First-principles data

Compound & Case & Theory & Remark & Segregation energy ΔE$_{seg}$ from a bulk Ir substitutional site (negative if bound) [eV] \\
\hline
niobium at the Σ5 (210)[001] symmetric tilt grain boundary in fcc iridium & solute swapped for an Ir atom 1.8 Å from the plane of the boundary, one per 0.83 nm² of boundary area & r²SCAN & this method missed its lab check & -0.12 \\
Ir(111)/Si-terminated 3C-SiC(111) coincidence interface containing Ta & substitution at the most compressed Ir site, coverage one solute per 0.77 nm², 4 and 3 surface cells matched, relative rotation 30°, SiC strained 1.9% and 1.9% & r²SCAN & not checked against measurements; an idealized interface, with no sites tried inside the SiC & -0.09 \\